TiCp adsorbed on Si/Ti-terminated C54-TiSi2(131) (axes a < b < c)
functional: optB88-vdW//rev-vdW-DF2
remark: the same calculation in rev-vdW-DF2 missed its lab check
reaction energy of formation from solid titanium, gaseous CH$_4$ and gaseous H$_2$: 3.39 eV

H$_2$* + F* → HF* + H* on an Al/Rh-terminated RhAl(110) slab
functional: rev-vdW-DF2
transition-state H–H bond length for the bond being broken: 1.94 Å
H–F distance in the transition state, forming bond: 0.98 Å
absolute value of the transition-state imaginary frequency, frozen slab: 301 cm⁻¹
Q$_{ads}$^TS (Bader, net): -0.46 e
zero-point energy correction to the forward activation energy: 0.00 eV

a-In–Ga–Zn–O with cation ratio In:Ga:Zn = 1:3:6, Zn atom (bonded to 4 O; 3.68 Å from the defect) at an O vacancy (charge +2; the missing O was bonded to 1 Ga and 3 Zn; nearest metals Zn at 2.1 Å, Ga at 2.3 Å, Zn at 2.5 Å, Zn at 2.6 Å and Zn at 3.1 Å)
functional: r²SCAN
remark: not checked against measurements; a learned potential made the glass; includes a lasting rearrangement of the glass; without the cell's charged background, about 0.2 eV higher per unit of positive charge; with the core hole its sign may differ
initial-state Zn 1s core-level binding energy shift relative to the Zn average in the defect-free film: -0.16 eV
initial-state zinc 1s core-electron binding energy minus that of the same atom without the defect: 0.29 eV

ZrO$_2$:(Sc,Nb) in the polar Pca2₁ phase, on 3.12% and 3.12% of cation sites respectively, σ = 0, Zr$_{30}$ScNbO$_{64}$ SQS (one configuration), monodomain, direction 1 = longest axis, direction 3 = +P defined from the fluorite structure
functional: HSE06
remark: not checked against measurements
stiffness coefficient C44: 89 GPa
stiffness coefficient C55: 81 GPa
stiffness coefficient C66: 120 GPa

oxidative addition reaction RhCl(PF3) + NH3 → RhH(NH2)Cl(PF3) in the gas phase
functional: r2SCAN-D4//ωB97X-D3(BJ)
remark: the same calculation in ωB97M-V missed its lab check on activation energies
activation enthalpy ΔH‡ at 298 K for the triplet pathway from isolated reactants: 56.0 kJ/mol

V_O defect in the interface region of a-SiO$_2$ on a-InGaZnO$_4$, 2.2 Å into the amorphous InGaZnO4 from interface 2, total charge 0, reaction: the O vacancy + H2 → 2 H on its cations
functional: HISS
remark: one path at one site in one model; the products have a lower arrangement; not checked against measurements
E$_{FS}$ − E(site⁰) − E(H$_2$, gas): 0.14 eV

wurtzite AlN, C interstitial, +2 charge state, 1 × 10²⁰ defects per cm³, excluding scattering by free carriers, isotropic average
functional: HSE06 (partly with r2SCAN force constants) + T-matrix and Boltzmann transport
remark: the same calculation in r2SCAN missed its lab check on dopants that give free carriers; the defect's scattering is probably a little low; from a small supercell, whose images affect the defect strongly; rough, as a distortion around the defect is nearly unstable
κ$_L$ (300 K, boundary MFP 20 nm): 25.4 W m⁻¹ K⁻¹
κ$_L$ (300 K, boundary MFP 100 nm): 46.4 W m⁻¹ K⁻¹
κ$_L$ (300 K, boundary MFP 1000 nm): 66.1 W m⁻¹ K⁻¹

gaseous SiMe2(OH), name: hydroxodimethylsilicon
functional: binary-encounter-Bethe (BEB) theory on Hartree-Fock orbitals with an ωB97M-V threshold
remark: not checked against measurements
total cross section for ionization by electron impact at 8 eV: 0.140 Å²
total cross section for ionization by electron impact at 10 eV: 0.499 Å²
total cross section for ionization by electron impact at 12 eV: 0.825 Å²
total cross section for ionization by electron impact at 15 eV: 1.56 Å²
total cross section for ionization by electron impact at 20 eV: 3.92 Å²
total cross section for ionization by electron impact at 30 eV: 7.37 Å²

Mo$_2$N (space group I4$_1$/amd, #141), randomly distributed substitutional Al on Mo sites, 9% of Mo sites, equivalent to 6.2 per 100 total lattice sites
functional: LDA on PBEsol geometries
remark: the perfect host distorts too; even the perfect host changes shape in PBEsol, so it may not keep this structure
density of states at the Fermi level: 0.53 states/(eV atom)

gas-phase reaction ZnHMe → ZnH + Me
functional: a collision-limit estimate on ωB97M-V//PBE0-D3(BJ)
remark: not checked against measurements
log10(k∞,max/s⁻¹) at 200 °C: -16.8
log10(k∞,max/s⁻¹) at 300 °C: -10.8
log10(k∞,max/s⁻¹) at 400 °C: -6.6

S-doped InP (F-43m, 6.1×10²⁰ cm⁻³, 3.12% of P sites substituted), without spin-orbit coupling, r2SCAN+rVV10 cell size and shape kept as before doping, periodically spaced neutral dopants
functional: LAK on r2SCAN geometries
remark: not checked against measurements
zone-folding-corrected Fermi velocity ratio v$_F$(doped)/v$_F$(undoped band): 0.97
spectral weight of the unfolded band at the Fermi surface: 97 %
contribution of sulfur orbitals to the band on the Fermi surface (FS): 2.1 %
Fermi-surface band character from the original atom on the dopant site, before substitution: 1.3 %

silicon (100)-(2×1) surface with one NH$_2$ group and one hydrogen atom per dimer and the groups lined up on one side of the row, gain peak (mostly the N-H stretch of weakly hydrogen-bonded NH bonded to Mo and Si) in the infrared difference spectrum (after less before, reacting groups only, field normal to the surface, 20 cm-1 line width) of the step N-H* + MoO2Cl2 → N-MoO2Cl* + HCl, 1.2 nm² per periodic cell
functional: r2SCAN+rVV10
remark: the product may have lower forms
band position (harmonic approximation): 3205 cm⁻¹

AlMe2(OiPr) adsorbed on TiN(111), with a full layer of O in the places of the next N, associative (non-dissociative) adsorption at 1.08 nm⁻²
functional: r2SCAN+rVV10
remark: an idealized termination; a bond of the surface opens
shortest O(adsorbate)-Ti(surface) bond length: 1.95 Å
shortest Al(adsorbate)-O(surface) bond length: 1.87 Å
largest change in Al-O bond length on adsorption: 0.251 Å
largest change in C-O bond length on adsorption: 0.042 Å
largest change in Al-C bond length on adsorption: 0.011 Å

W(110) (clean surface), reaction HfCp(NMe2)3 → C11H22HfN3* + H* (by C-H scission; HfCp(NMe2)3 = (cyclopentadienyl)tris(dimethylamido)hafnium) at a full inhibitor layer of pyridine (bound by pyridine → C5H4N* + ½ H2; 4.7 per nm²), less one molecule per cell,, in-plane cell area 1.48 nm²
functional: optB88-vdW//r2SCAN+rVV10
remark: not checked against measurements; the inhibitors move aside, over an unknown barrier
energy of the transition state with respect to the separated reactants: 0.22 eV
activation energy from the adsorbed state: 1.36 eV
change in transition-state energy on inhibition, inhibited minus uninhibited, most favourable site on each surface: 2.74 eV

O vacancy near the interface of HfO$_2$/SiO$_2$ on the (001) surface of Si, 0.3 Å into the Si from interface 1, the upper (001) face of Si against SiO2, total charge 0, reaction: Si-Si + H2O → Si-OH + H-Si
functional: RPBE
remark: one path at one site in one model; not checked against measurements
energy of the initial state with respect to the neutral site plus free H$_2$O: -0.96 eV
relative energy of the transition state (zero: separated neutral site and H$_2$O gas molecule): 2.14 eV
E$_{FS}$ − E(site⁰) − E(H$_2$O, gas): 0.72 eV

TS2 for cleavage of the Si–N bond of the SiBN model cluster Si(NH$_2$)$_3$-NHBH$_2$ by HF in water, 3 further explicit waters, etchant at 1 mol/L, associative path; at this point: Si-O forms and 2 H transfers
functional: ωB97M-V/SMD//B3LYP-D4
Wiberg bond order between the central Si and the leaving N: 0.60
partial charge on the central Si from IAO population analysis: 1.76 e
q$_{IAO}$(leaving N): -0.91 e
Wiberg bond index (WBI) for the incipient Si–O bond: 0.34

Ge-I, vanadium interstitial, ground-state configuration along the migration path
functional: DD-r2SCAN
remark: the same calculation in r2SCAN missed its lab check
relaxation volume in charge state +1 with the Fermi level at the valence band maximum: 12.4 Å³
defect relaxation volume in charge state +1 at E$_F$ = E$_{CBM}$: 20.2 Å³

hydroxylated hexagonal La$_2$O$_3$(0001) (10.0 OH nm⁻²), reaction O-HfCl3* + H2O → O-HfCl2(OH)* + HCl (co-reactant's ligand exchange; following O-H* + HfCl4 → O-HfCl3* + HCl; the grafted Hf is bonded to one O and two OH of the surface), in-plane supercell area 1.20 nm²
functional: r2SCAN+rVV10
remark: this method missed its lab check on barriers; a higher saddle may lie on the way; a lower path may exist; the barrier may be largely the molecule's release from another site
activation barrier relative to the adsorbed state: 1.67 eV
E$_{TS}$ − E(separated reactants): 0.70 eV
ΔE‡_rev (referenced to an intermediate): 1.35 eV

one Al atom on a free-standing 1H-WSe$_2$ monolayer with an Se tetravacancy, two adjacent sites vacant in both the top and bottom faces
functional: RPBE on r2SCAN+rVV10 geometries
remark: the same calculation in r2SCAN+rVV10 missed its lab check
E$_b$ at the lowest-energy site, relative to the free atom (positive = bound): 2.26 eV
relative energy of the permeation transition state (reference: isolated atom): -1.57 eV
lowest-energy-site energy with respect to an adatom on the pristine monolayer: -1.88 eV
energy at the top of the pass-through path measured from the adatom state on the pristine monolayer: -1.19 eV

the intermediate in the aqueous cleavage of the Si-O bond of Si(OCH2CH3)3-OCH2CH3 by acid hydrolysis with H3O⁺, 3 further explicit waters, etchant at 1 mol/L, associative path; at this point: adduct
functional: B3LYP-D4/C-PCM
length of the Si–O bond to the leaving group: 1.847 Å

(2×1)-reconstructed Si$_{0.5}$Ge$_{0.5}$(100) with each dimer atom capped by one H, SiHCl3 adsorbed, A = 1.22 nm², P = 10 Pa
functional: transition-state theory on optB88-vdW//r2SCAN+rVV10
remark: not checked against measurements; one random arrangement of the alloy
log₁₀ of the equilibrium fractional surface coverage of the undissociated molecule at 250 °C, reactions excluded: -8.5

Pt(111) (clean surface), reaction MoCl5 → MoCl4* + Cl* at a full inhibitor layer of (dimethylamino)trimethylsilane (bound by SiMe3(NMe2) → SiC5H14N* + ½ H2; 1.8 per nm²), less one molecule per cell,, A = 1.67 nm², P = 10 Pa
functional: transition-state theory on optB88-vdW//r2SCAN+rVV10
remark: not checked against measurements; an unconfirmed saddle; its electronic state is in doubt; the product can fall back, so it assumes a further step that takes 1 s; with estimated vibrations
log10(r$_{net}$ / s⁻¹) per site at 250 °C, competing reactions neglected: 0.7
log10(r$_{net}$ / s⁻¹) per site at 400 °C, competing reactions neglected: 0.7
log10(r$_{net}$ / s⁻¹) per site at 550 °C, competing reactions neglected: 0.7

an isolated pair of neutral Br and Ag atoms, lowest electronic state found, head-on collision, by centre-of-mass energy
functional: scalar-relativistic CCSD(T)
remark: not checked against measurements
internuclear separation at closest approach for E = 1000 eV: 0.655 Å
internuclear separation at closest approach for E = 3000 eV: 0.4667 Å

oxidation by aqueous H$_2$O$_2$ of the Si–Si bond in silicon modeled as a Si(SiH$_3$)$_2$(OH)–SiH$_3$ cluster, 6 additional explicit water molecules, 1 M etchant, stepwise oxidation
functional: ωB97M-V/SMD//B3LYP-D4
remark: this method missed its lab check; the change with temperature is unreliable
overall free-energy barrier ΔG‡ (80 °C, largest climb from the reactants or any earlier minimum): 98.6 kJ/mol
log10 of the Eyring rate constant per bond (s⁻¹) at 80 °C and 1 M etchant: -1.7

polar dissociation of an isolated HfHCl$_2$ molecule to HfCl$_2$⁺ and H⁻ by electron impact
functional: CCSD(T)//ωB97X-D3(BJ)
remark: not checked against measurements
thermochemical threshold at 0 K: 9.86 eV

the fcc Rh(111) / 7.1 N atoms per nm² / fcc Rh(111) junction, listed from the bottom up, close-packed rows parallel, the two leads twinned
functional: RPBE
remark: the same calculation in r2SCAN missed its lab check; an idealized interface
minimum work of separation: 1.64 J/m^2

a regular C-C bond near the interface of SiO2 on the polar faces of 4H-SiC (model 4), 1.1 Å into the 4H-SiC from interface 1, the Si face, (0001), of 4H-SiC against SiO2, total charge 0, reaction: C-C + NH3 → C-NH2 + H-C
functional: RPBE
remark: one path at one site in one model; not checked against measurements
activation energy of the forward reaction: 3.15 eV
activation energy for the reverse reaction, E$_a$,r: 1.68 eV
reaction energy: 1.47 eV

CaTiO$_3$ with the perovskite structure, (111) film clamped to the lattice of SrRuO3, space group Pc, pseudocubic axes a ≤ b ≤ c, single domain at 0 K and fixed strain
functional: PBEsol
remark: the same calculation in r2SCAN+rVV10 missed its lab check; the field probably drives it into or near another form; the cell is polar, so this may be a frozen ferroelectric's response; r2SCAN+rVV10 overestimates undoped CaTiO3's permittivity
effective dielectric constant perpendicular to the film plane over a ±1 MV/cm field range: 223
P$_{ind}$ normal to the film (E = 1 MV/cm, stiffer sense): 11.08 μC/cm²
energy-storage density W at 1 MV/cm normal to the film in the stiffer sense: 5.20 J/cm³

a-In–Ga–Zn–O with cation ratio In:Ga:Zn = 2:1:1, O atom (bonded to 2 In, 1 Ga and 1 Zn; 3.13 Å from the defect) at an O vacancy holding two H (charge 0; as two H on metals; the missing O was bonded to 1 In, 1 Ga and 1 Zn; nearest metals Zn at 1.5 Å, Ga at 2.0 Å, In at 2.2 Å, Ga at 2.8 Å and Zn at 3.7 Å)
functional: LAK on r2SCAN geometries
remark: such values missed their lab check; a learned potential made the glass
¹⁷O QCC (C_Q): 2.46 MHz

gas-phase ion-pair formation e⁻ + C2H3F → CHF=CH⁺ (rearranged) + H⁻ + e⁻, parent molecule: fluoroethylene
functional: B2GP-PLYP-D3(BJ)//ωB97X-D3(BJ)
remark: not checked against measurements
thermochemical threshold at 0 K: 12.99 eV

gas-phase dissociative electron attachment e⁻ + SiF3(OSiMe3) → SiF2(OSiMe3) + F⁻
functional: ωB97M-V//ωB97X-D3(BJ)
remark: not checked against measurements
thermochemical threshold at 0 K: 3.75 eV

Ru(0001) (clean surface), reaction HfCp(NMe2)3 → C11H22HfN3* + H* (by C-H scission; HfCp(NMe2)3 = (cyclopentadienyl)tris(dimethylamido)hafnium) at a full inhibitor layer of bis(dimethylamino)dimethylsilane (bound by SiMe2(NMe2)2 → SiC6H17N2* + ½ H2; 1.9 per nm²), less one molecule per cell,, A = 1.57 nm², P = 10 Pa
functional: transition-state theory on r2SCAN+rVV10
remark: not checked against measurements; assumes that the H is carried off; with estimated vibrations
log10(r$_{net}$ / s⁻¹) per site at 150 °C, competing reactions neglected: 4.1
log10(r$_{net}$ / s⁻¹) per site at 250 °C, competing reactions neglected: 4.1
log10(r$_{net}$ / s⁻¹) per site at 350 °C, competing reactions neglected: 3.8